ωB97X-D3(BJ) run on gaseous PtMe3, name: trimethylplatinum finished: distance from the Pt centre to the nearest ligand C atom = 1.987 Å, maximum Pt–C distance (central atom to ligand) = 2.059 Å, smallest C–Pt–C bond angle = 96 degrees, maximum C-Pt-C angle = 144 degrees